Computed values

Within DFT (PBEsol), a neutral F interstitial in InAl2N3 (space group P3m1) (36-atom cell) (remark: doubtful) is found to have a net spin moment of the cell of 0.253 μB and a largest spin moment on one atom of 0.064 μB.

A substitutional Si impurity at the Ga site in a sheet of gallium selenide (GaSe) (+2% in-plane biaxial strain, 1 in 18 substituted) was studied in DFT (r2SCAN) (remark: doubtful), where its net spin moment of the cell equals 0.450 μB and its largest spin moment on one atom equals 0.031 μB.